DFT results

| Crystal | Case | Functional | Remark | Fermi energy, from the orthorhombic Hf0.5Zr0.5O2 VBM, at which charge states +2 and +1 are equally stable [eV] | Transition level below conduction band of orthorhombic Hf0.5Zr0.5O2 (+2/+1) [eV] | Thermodynamic transition level ε(+2/+1) relative to the valence band maximum of amorphous SiO2 [eV] | E_CBM(a-SiO2) − ε(+2/+1) [eV] | Fermi energy, from the orthorhombic Hf0.5Zr0.5O2 VBM, at which charge states +1 and 0 are equally stable [eV] | Transition level below conduction band of orthorhombic Hf0.5Zr0.5O2 (+1/0) [eV] |
|---|---|---|---|---|---|---|---|---|---|
| interface-adjacent O vacancy for o-Hf0.5Zr0.5O2(100) on a-SiO2 | 4.5 Å into the orthorhombic Hf0.5Zr0.5O2 from interface 2, at a site bonded to 1 Hf + 2 Zr | HSE06 | one site in one model; this method missed its lab check | 3.67 | 1.90 | 4.06 | 3.41 | 4.03 | 1.54 |